Computed values

When Ag₂Al₂STe₃ [C2] is calculated with HSE06, the mean bond length at the Al site for 4-fold coordination is 2.536 Å. We ran r2SCAN on AlIn7P2Sb6 [Pm] and found that its mean bond length at the Al site for 4-fold coordination is 2.609 Å and its mean bond length at the In site for 4-fold coordination is 2.775 Å. When Ca₂Ni₄AlGa₃ [C222] is calculated with PBEsol, the mean bond length at the Al site for 4-fold coordination is 2.413 Å. We ran r2SCAN on Sr₄Pt₂Cd₆Al₅Ga₃ [Fmm2] and found that its mean bond length at the Al site for 4-fold coordination is 2.668 Å. When InAl2GaAs2P2 [Pmm2] is calculated with HSE06, the mean bond length at the Al site for 4-fold coordination is 2.421 Å. We ran HSE06 on Mg₂Al₃GaS₄Se₄ [P1] and found that its mean bond length at the Al site for 4-fold coordination is 2.330 Å.